Simulation summary

(010) orthorhombic SrLaAuSTe2 surface [No. 63], 7.2 Å slab / TM / electron affinity: 3.03 eV
orthorhombic Ta2NbMoCo2 [No. 42] / MACE-MPA-0 (machine-learned potential) / volume: 15.2 Å³ per atom
(11-20) rhombohedral BaMgAgGa surface [No. 160], 7.0 Å slab / LDA / density of states within about 0.2 eV of the Fermi level: 0.776 states/eV per atom
Mn2Ga5 [P4/mbm], (100) surface, 4.3 Å film / BEEF-vdW (remark: doubtful: it includes the strain energy of another functional's geometry) / surface energy: 1.12 J/m²
orthorhombic Cd2GeAs4 [No. 62] / PBEsol+U / calculated gap between filled and empty levels: 0.045 eV
V3Co [Pm-3n], Ge substituting for Co, 1 in 8 / PBEsol / substitution energy: -0.36 eV
hexagonal SrAuAs [No. 187], neutral gold monovacancy (VAu) (site 2 of 2), calculated in a cell of 36 atoms / SOGGA / density of states within about 0.4 eV of the Fermi level: 0.139 states/eV per atom
triclinic Pb4Cd2Sn2AsTe7 [No. 1], closely spaced impurity pair / HSE06 / calculated gap between filled and empty levels: 0.000 eV